DFT results

Pd9InGa2 (space group P4/mmm) | DFT-r2SCAN | real relative permittivity (n² − k²) at 633 nm -6.4 | ε2 at 633 nm 36
PrPd2As2 (space group I4/mmm) | DFT-r2SCAN | real relative permittivity (n² − k²) at 633 nm 0.72 | ε2 at 633 nm 13
Sc4RuGa3 (space group P4/mmm) | DFT-r2SCAN | real relative permittivity (n² − k²) at 633 nm 2.1 | ε2 at 633 nm 28
Ca2Ni3Ge2 (space group Pmma) | DFT-r2SCAN | real relative permittivity (n² − k²) at 633 nm -4.0 | ε2 at 633 nm 14
Ti4Ta2Nb2W (space group P-1) | DFT-r2SCAN | real relative permittivity (n² − k²) at 633 nm -4.3 | ε2 at 633 nm 14
HfTiZn (space group P4/mmm) | DFT-r2SCAN | real relative permittivity (n² − k²) at 633 nm 8.6 | ε2 at 633 nm 27
Ag7Zn2Al2 (space group Imm2) | DFT-r2SCAN | real relative permittivity (n² − k²) at 633 nm -15 | ε2 at 633 nm 13
LaNiPdSn2 (space group P4/nmm) | DFT-r2SCAN | real relative permittivity (n² − k²) at 633 nm -3.9 | ε2 at 633 nm 12
Sc2AgAl (space group P4/mmm) | DFT-r2SCAN | real relative permittivity (n² − k²) at 633 nm -6.9 | ε2 at 633 nm 19
Nb4InC2Bi (space group P-6m2) | DFT-r2SCAN | real relative permittivity (n² − k²) at 633 nm -1.0 | ε2 at 633 nm 21
Sc4PdCu2In (space group R-3m) | DFT-r2SCAN | real relative permittivity (n² − k²) at 633 nm -0.11 | ε2 at 633 nm 11
Sc6Si2PSe3 (space group C2/m) | DFT-r2SCAN | real relative permittivity (n² − k²) at 633 nm 3.6 | ε2 at 633 nm 13
CaRu2Ge2 (space group I4/mmm) | DFT-r2SCAN | real relative permittivity (n² − k²) at 633 nm 4.1 | ε2 at 633 nm 15
Zr2Ir3Al (space group P63/mmc) | DFT-r2SCAN | real relative permittivity (n² − k²) at 633 nm -1.6 | ε2 at 633 nm 22
Rh2In3 (space group Immm) | DFT-r2SCAN | real relative permittivity (n² − k²) at 633 nm -1.1 | ε2 at 633 nm 10
TiNb4Mn5 (space group P4/mmm) | DFT-r2SCAN | real relative permittivity (n² − k²) at 633 nm 19 | ε2 at 633 nm 45
Sr3Zn4Ge2 (space group C2/m) | DFT-r2SCAN | real relative permittivity (n² − k²) at 633 nm -4.0 | ε2 at 633 nm 14
Ag8Au2Sn (space group C2/m) | DFT-r2SCAN | real relative permittivity (n² − k²) at 633 nm -18 | ε2 at 633 nm 8.3
Ca3Pd4In2 (space group C2/m) | DFT-r2SCAN | real relative permittivity (n² − k²) at 633 nm -4.7 | ε2 at 633 nm 7.2
Hf8Rh3Ag (space group P4/mmm) | DFT-r2SCAN | real relative permittivity (n² − k²) at 633 nm 5.1 | ε2 at 633 nm 20
Ta4C3N (space group Pm-3m) | DFT-r2SCAN | real relative permittivity (n² − k²) at 633 nm -19 | ε2 at 633 nm 8.1
ScZrNi4In2 (space group P-6m2) | DFT-r2SCAN | real relative permittivity (n² − k²) at 633 nm 1.5 | ε2 at 633 nm 11
Ca3Pt2Bi3 (space group Cmcm) | r2SCAN+rVV10 | real relative permittivity (n² − k²) at 633 nm 3.6 | ε2 at 633 nm 16
Sr2AgZn3 (space group Cm) | DFT-r2SCAN | real relative permittivity (n² − k²) at 633 nm -8.4 | ε2 at 633 nm 17